The reaction O-H* + Ru(EtCp)2 → O-Ru(EtCp)* + EtCpH (Ru(EtCp)2 = bis(ethylcyclopentadienyl)ruthenium) at a full inhibitor layer of hexamethyldisilazane (bound by SiMe3(NHSiMe3) + H* → SiC3H9* + SiC3H11N; 2.8 per nm²) on amorphous SiO2 with 4.1 OH per nm² (1.45 nm² cell, gas at 10 Pa) was studied in transition-state theory on optB88-vdW//r2SCAN+rVV10 (remark: not checked against measurements; from a constrained structure, not a true saddle; one patch of a glass that a learned potential made; the final products' energy is unknown; the slab has a lower form; with estimated vibrations), where its log10 of the net turnover frequency in s⁻¹ at 150 °C, neglecting competing reactions equals -58.8, its log10 of the net turnover frequency in s⁻¹ at 250 °C, neglecting competing reactions equals -48.2 and its log10 of the net turnover frequency in s⁻¹ at 350 °C, neglecting competing reactions equals -41.0.